crystal; system; functional; remark; result
wurtzite-structure AlN with 4.17% of its cation sites occupied by Yb; stress-free, Al₄₆Yb₂N₄₈ SQS supercell, one configuration, monodomain; DFT-LDA; not checked against measurements; "second-order elastic constant C11 375 GPa; second-order elastic constant C12 143 GPa; second-order elastic constant C13 118 GPa; second-order elastic constant C33 343 GPa; second-order elastic constant C44 109 GPa"
polar orthorhombic (Pca21) Hf₀.₅Zr₀.₅O₂ with Sr on 3.12% of the cation sites and compensating vacancies on 1.56% of the O sites; (111) film, -2% biaxial strain, Zr₁₆Hf₁₅SrO₆₃ SQS cell, single domain, axis 1 = long axis, axis 3 ∥ P (fluorite reference); DFT (PBEsol); not checked against measurements; "second-order elastic constant C11 399 GPa; second-order elastic constant C22 373 GPa; second-order elastic constant C33 359 GPa; second-order elastic constant C23 126 GPa; second-order elastic constant C13 132 GPa; second-order elastic constant C12 165 GPa"
wurtzite AlN with Mg on 4.17% of the cation sites and V on 2.08% of the cation sites; stress-free, one quasi-random Al45Mg2VN48 cell, single domain; r2SCAN+rVV10; not checked against measurements; "second-order elastic constant C11 391 GPa; second-order elastic constant C12 139 GPa; second-order elastic constant C13 109 GPa; second-order elastic constant C33 359 GPa; second-order elastic constant C44 117 GPa"
w-Al₀.₆₇Sc₀.₃₃N:(Ti,C) with Ti substituting 2.08% of cations and C substituting 2.08% of anions; stress-free, Al₃₁Sc₁₆TiCN₄₇ SQS supercell, one configuration, monodomain; r2SCAN meta-GGA; not checked against measurements; "second-order elastic constant C11 311 GPa; second-order elastic constant C12 148 GPa; second-order elastic constant C13 132 GPa; second-order elastic constant C33 206 GPa; second-order elastic constant C44 104 GPa"
polar orthorhombic (Pca21) HfO₂ with Ca on 3.12% of the cation sites and compensating vacancies on 1.56% of the O sites; (001) film, -2% biaxial strain, Hf₃₁CaO₆₃ SQS cell, single domain, axis 1 = long axis, axis 3 ∥ P (fluorite reference); r2SCAN+rVV10; not checked against measurements; "second-order elastic constant C11 459 GPa; second-order elastic constant C22 407 GPa; second-order elastic constant C33 429 GPa; second-order elastic constant C23 151 GPa; second-order elastic constant C13 147 GPa; second-order elastic constant C12 203 GPa"
w-AlN with 6.25% O on the anion sublattice and 2.08% compensating vacancies on the cation sublattice; (0001) film at +3% biaxial strain, Al47N45O3 cell, single domain; DFT (PBEsol); not checked against measurements; "second-order elastic constant C11 314 GPa; second-order elastic constant C12 93 GPa; second-order elastic constant C13 104 GPa; second-order elastic constant C33 247 GPa; second-order elastic constant C44 117 GPa"
polar orthorhombic (Pca21) Hf₀.₅Zr₀.₅O₂ with Gd on 6.25% of the cation sites and compensating vacancies on 1.56% of the O sites; (001) film, +2% biaxial strain, Hf₁₅Zr₁₅Gd₂O₆₃ SQS cell, single domain, axis 1 = long axis, axis 3 ∥ P (fluorite reference); r2SCAN+rVV10; not checked against measurements; "second-order elastic constant C11 254 GPa; second-order elastic constant C22 354 GPa; second-order elastic constant C33 340 GPa; second-order elastic constant C23 106 GPa; second-order elastic constant C13 75 GPa; second-order elastic constant C12 79 GPa"
wurtzite GaN alloyed with Zn and Hf at 8.33% and 8.33% of the cation sites, respectively; (0001) film, ε_xx = ε_yy = 0%, single SQS cell (Ga₄₀Zn₄Hf₄N₄₈), single ferroelectric domain; DFT (PBEsol); not checked against measurements; "second-order elastic constant C11 312 GPa; second-order elastic constant C12 131 GPa; second-order elastic constant C13 104 GPa; second-order elastic constant C33 318 GPa; second-order elastic constant C44 80 GPa"
polar orthorhombic ZrO₂ (space group Pca2_1) with 6.25% of the cations replaced by Y and 6.25% by Ta; (001) film, +2% biaxial strain, Zr₂₈Y₂Ta₂O₆₄ SQS cell, single domain, axis 1 = long axis, axis 3 ∥ P (fluorite reference); DFT (PBEsol); not checked against measurements; "second-order elastic constant C11 230 GPa; second-order elastic constant C22 339 GPa; second-order elastic constant C33 325 GPa; second-order elastic constant C23 103 GPa; second-order elastic constant C13 67 GPa; second-order elastic constant C12 69 GPa"
w-AlN:(Ca,O) with Ca substituting 4.17% of cations and O substituting 4.17% of anions; stress-free, Al₄₆Ca₂N₄₆O₂ SQS supercell, one configuration, monodomain; r2SCAN+rVV10; not checked against measurements; "second-order elastic constant C11 379 GPa; second-order elastic constant C12 140 GPa; second-order elastic constant C13 110 GPa; second-order elastic constant C33 348 GPa; second-order elastic constant C44 114 GPa"
wurtzite AlN with Gd on 8.33% of the cation sites; (0001) film at +3% biaxial strain, one quasi-random Al44Gd4N48 cell, single domain; DFT-LDA; not checked against measurements; "second-order elastic constant C11 306 GPa; second-order elastic constant C12 109 GPa; second-order elastic constant C13 114 GPa; second-order elastic constant C33 246 GPa; second-order elastic constant C44 115 GPa"
wurtzite-structure ZnO with 8.33% of its cation sites occupied by Cd; stress-free, Zn₄₄Cd₄O₄₈ SQS supercell, one configuration, monodomain; r2SCAN+rVV10; not checked against measurements; "second-order elastic constant C11 202 GPa; second-order elastic constant C12 131 GPa; second-order elastic constant C13 117 GPa; second-order elastic constant C33 209 GPa; second-order elastic constant C44 34 GPa"